First-principles data

- a free-standing (100) film of 6 cation layers cut from polar orthorhombic (Pca21) HfO2, polar axis c, 1×2 cell, bare, doped with 2 Y for Hf and 1 O vacancy per 51 Å² cell, dopants in the outermost cation layer: r2SCAN on r2SCAN+rVV10 geometries (remark: not checked against measurements; the doped film is only metastable) E_sol vs. Y2O3 (bixbyite, consumed) and HfO2 (monoclinic, released) 0.157 eV per Y, change in vacuum-level discontinuity on dopant incorporation (surface near the dopants minus remote surface) -1.20 eV